{"compound": "lithium gadolinium orthoborate (Li6Gd(BO3)3)", "space_group": "#14", "system": "for T = 300 K", "method": "r2SCAN", "wavenumber below which vibrational modes carry 50% of the heat current [1/cm]": 53, "wavenumber below which vibrational modes carry 90% of the heat current [1/cm]": 112}
{"compound": "aluminium antimonate (AlSbO4)", "space_group": "#65", "system": "for T = 600 K", "method": "r2SCAN", "wavenumber below which vibrational modes carry 50% of the heat current [1/cm]": 130, "wavenumber below which vibrational modes carry 90% of the heat current [1/cm]": 346}
{"compound": "pilsenite (Bi4Te3)", "system": "for T = 300 K", "method": "r2SCAN+rVV10", "remark": "Its ground state's k-mesh showed a gap that its calculated bands lack, so these runs had an insulator's smearing and k-points, and their numbers may be far off", "wavenumber below which vibrational modes carry 50% of the heat current [1/cm]": 31, "wavenumber below which vibrational modes carry 90% of the heat current [1/cm]": 57}
{"compound": "ZrHfGe2O8", "space_group": "#119", "system": "for T = 600 K", "method": "r2SCAN", "wavenumber below which vibrational modes carry 50% of the heat current [1/cm]": 81, "wavenumber below which vibrational modes carry 90% of the heat current [1/cm]": 276}
{"compound": "AlGaCu2S4", "space_group": "#121", "system": "for T = 300 K", "method": "r2SCAN", "wavenumber below which vibrational modes carry 50% of the heat current [1/cm]": 38, "wavenumber below which vibrational modes carry 90% of the heat current [1/cm]": 86}
{"compound": "GaSiTe", "space_group": "#166", "system": "for T = 600 K", "method": "r2SCAN+rVV10", "wavenumber below which vibrational modes carry 50% of the heat current [1/cm]": 57, "wavenumber below which vibrational modes carry 90% of the heat current [1/cm]": 168}
{"compound": "WLa2O6", "space_group": "#19", "system": "for T = 600 K", "method": "r2SCAN", "wavenumber below which vibrational modes carry 50% of the heat current [1/cm]": 41, "wavenumber below which vibrational modes carry 90% of the heat current [1/cm]": 117}
{"compound": "Fe2MgSr4O6S2", "space_group": "#115", "system": "for T = 600 K", "method": "r2SCAN", "wavenumber below which vibrational modes carry 50% of the heat current [1/cm]": 69, "wavenumber below which vibrational modes carry 90% of the heat current [1/cm]": 323}
{"compound": "FeNd3O6", "space_group": "#36", "system": "for T = 300 K", "method": "r2SCAN+U", "wavenumber below which vibrational modes carry 50% of the heat current [1/cm]": 49, "wavenumber below which vibrational modes carry 90% of the heat current [1/cm]": 137}
{"compound": "spinel manganous ferrite", "system": "for T = 300 K", "method": "r2SCAN+U", "wavenumber below which vibrational modes carry 50% of the heat current [1/cm]": 63, "wavenumber below which vibrational modes carry 90% of the heat current [1/cm]": 168}
{"compound": "ZrPd2O6", "space_group": "#162", "system": "for T = 600 K", "method": "r2SCAN", "wavenumber below which vibrational modes carry 50% of the heat current [1/cm]": 95, "wavenumber below which vibrational modes carry 90% of the heat current [1/cm]": 219}
{"compound": "aluminium monoxycarbide (Al2CO)", "space_group": "#122", "system": "for T = 300 K", "method": "r2SCAN", "wavenumber below which vibrational modes carry 50% of the heat current [1/cm]": 168, "wavenumber below which vibrational modes carry 90% of the heat current [1/cm]": 337}
{"compound": "Ti2MnZnO6", "space_group": "#146", "system": "for T = 300 K", "method": "r2SCAN+U", "wavenumber below which vibrational modes carry 50% of the heat current [1/cm]": 70, "wavenumber below which vibrational modes carry 90% of the heat current [1/cm]": 237}
{"compound": "Ba2TiS4", "space_group": "Pnma", "system": "at 300 K", "method": "r2SCAN+rVV10", "wavenumber below which vibrational modes carry 50% of the heat current [1/cm]": 34, "wavenumber below which vibrational modes carry 90% of the heat current [1/cm]": 180}
{"compound": "Al2Ba3As4", "space_group": "#62", "system": "for T = 600 K", "method": "r2SCAN+rVV10", "wavenumber below which vibrational modes carry 50% of the heat current [1/cm]": 29, "wavenumber below which vibrational modes carry 90% of the heat current [1/cm]": 91}
{"compound": "Sr6TeSe2S3", "space_group": "#12", "system": "for T = 300 K", "method": "r2SCAN+rVV10", "wavenumber below which vibrational modes carry 50% of the heat current [1/cm]": 48, "wavenumber below which vibrational modes carry 90% of the heat current [1/cm]": 104}
{"compound": "UTm6O12", "space_group": "#148", "system": "for T = 300 K", "method": "r2SCAN", "wavenumber below which vibrational modes carry 50% of the heat current [1/cm]": 48, "wavenumber below which vibrational modes carry 90% of the heat current [1/cm]": 133}
{"compound": "GST-124 (GeSb2Te4)", "space_group": "#160", "system": "for T = 300 K", "method": "r2SCAN+rVV10", "wavenumber below which vibrational modes carry 50% of the heat current [1/cm]": 35, "wavenumber below which vibrational modes carry 90% of the heat current [1/cm]": 83}
{"compound": "Th2N2S", "space_group": "P-3m1", "system": "at 300 K", "method": "r2SCAN", "wavenumber below which vibrational modes carry 50% of the heat current [1/cm]": 64, "wavenumber below which vibrational modes carry 90% of the heat current [1/cm]": 133}
{"compound": "Al3GaN4", "space_group": "#31", "system": "for T = 300 K", "method": "r2SCAN", "wavenumber below which vibrational modes carry 50% of the heat current [1/cm]": 100, "wavenumber below which vibrational modes carry 90% of the heat current [1/cm]": 283}
{"compound": "Cu2K3O4", "space_group": "#63", "system": "for T = 600 K", "method": "r2SCAN", "wavenumber below which vibrational modes carry 50% of the heat current [1/cm]": 61, "wavenumber below which vibrational modes carry 90% of the heat current [1/cm]": 376}
{"compound": "ZnMgSi2O6", "space_group": "#15", "system": "for T = 600 K", "method": "r2SCAN", "wavenumber below which vibrational modes carry 50% of the heat current [1/cm]": 80, "wavenumber below which vibrational modes carry 90% of the heat current [1/cm]": 468}
{"compound": "HfGd2O5", "space_group": "#62", "system": "for T = 300 K", "method": "r2SCAN", "wavenumber below which vibrational modes carry 50% of the heat current [1/cm]": 43, "wavenumber below which vibrational modes carry 90% of the heat current [1/cm]": 128}
{"compound": "Ta3SBr7", "space_group": "#8", "system": "for T = 300 K", "method": "r2SCAN+rVV10", "wavenumber below which vibrational modes carry 50% of the heat current [1/cm]": 34, "wavenumber below which vibrational modes carry 90% of the heat current [1/cm]": 70}